| formula | space group | case | method | remark | result |
|---|---|---|---|---|---|
| C14 TiCr2 | - | - | GGA-PBEsol | - | density of states within about 0.4 eV of the Fermi energy 0.754 states/eV per atom |
| NiAs-type aluminum phosphide | P63/mmc | O_{P}, 1 out of 24 | vdW-DF3-opt2 | doubtful | density of states within about 0.4 eV of the Fermi energy 0.157 states/eV per atom |
| A15 Ta3Pt | - | O_{i}×, supercell of 32 atoms | GGA-PBEsol | - | density of states within about 0.4 eV of the Fermi energy 0.856 states/eV per atom |
| Pd5HgP | P4/mmm | neutral Hg vacancy, 28-atom cell | HSE | - | density of states within about 0.4 eV of the Fermi energy 0.325 states/eV per atom |
| NbTiS2Se2 | C2/m | - | DFT-LDA | - | density of states within about 0.4 eV of the Fermi energy 0.446 states/eV per atom |
| NiAs-type AuSn | - | W_{Au}, 1 out of 16 | DFT-LDA | - | density of states within about 0.4 eV of the Fermi energy 0.444 states/eV per atom |
| Ti2V2C3N | R-3m | neutral vanadium on the Ti site, supercell of 32 atoms | r²SCAN | - | density of states within about 0.4 eV of the Fermi energy 0.450 states/eV per atom |
| HfZrCS | R3m | neutral Zr-on-Hf antisite, 28-atom cell | HISS+SOC | doubtful | density of states within about 0.4 eV of the Fermi energy 0.125 states/eV per atom |
| Sc5PSe4 | I4/m | - | TM | - | density of states within about 0.4 eV of the Fermi energy 0.482 states/eV per atom |
| RuSn2 | I4/mcm | - | optB88-vdW | - | density of states within about 0.4 eV of the Fermi energy 0.654 states/eV per atom |
| MgCuP | P63/mmc | In_{Mg}, 1 out of 24 | HSE | - | density of states within about 0.4 eV of the Fermi energy 0.083 states/eV per atom |
| Ge10Si5C | P1 | V_{Ge}× (site 10 of 10), supercell of 32 atoms | r²SCAN | doubtful: the average over energy may be far from the value at the Fermi level itself, and can even change the other way | density of states within about 0.4 eV of the Fermi energy 0.089 states/eV per atom |
| YMnPt6 | P4/mmm | Fe_{Pt} (next to 8 Pt and 4 Y), 1 out of 24 | HSE | - | density of states within about 0.4 eV of the Fermi energy 0.464 states/eV per atom; spin polarization near the Fermi level -7.19 %; total spin magnetic moment of the cell 26.59 Bohr magnetons; maximum local spin moment 4.411 Bohr magnetons |
| Ta4N5 | I4/m | - | vdW-DF-C09 | - | density of states within about 0.4 eV of the Fermi energy 0.192 states/eV per atom |
| Y2NiAl8 | P4/mmm | V_{Al}× (site 3 of 3), supercell of 33 atoms | r²SCAN | - | density of states within about 0.4 eV of the Fermi energy 0.296 states/eV per atom |
| BaMg6Sn2 | P4/mmm | Al_{Mg} (14-fold site), 1 out of 24 | MS1 | - | density of states within about 0.4 eV of the Fermi energy 0.344 states/eV per atom |